LDA predicts that the hafnium vanadium titanium nitride Hf2VTiN4 [Cmmm, no. 65] (keeping the Hf2ZrTiN4 lattice) has a magnetization M of 0.13 μB/atom. GGA-PBEsol gives intermetallic PdNi [P-6m2, no. 187] (+2.25% biaxial strain parallel to (10-10), zero out-of-plane strain) a mean distance to the closest neighbouring atom of 2.637 Å, a min. Pd–1NN distance of 2.637 Å and a largest Pd–ligand distance in the first coordination shell of 2.720 Å.